r2SCAN+rVV10 predicts that the reaction I* + H* → HI(g) (recombinative desorption) at two neighbouring top atoms (Ge-I and Sn-H) on otherwise hydrogen-terminated Ge(111) surface (1.25 nm² cell) (remark: not checked against measurements) has a reaction energy to the separated products of 2.30 eV.
RPBE//rev-vdW-DF2 gives bond cleavage in HCHO* yielding CH2* and O* on the (110) facet of Mo after preadsorption of 2.3 C5H4Et per nm² (1.75 nm² cell) (remark: not checked against measurements) a reaction energy at infinite separation of the adsorbed species of -1.13 eV.